DFT results

## Sr2ZnO2Br2 in C2/m
DFT (r2SCAN) results
mean distance from the Br site to its 5 nearest neighbours: 3.269 Å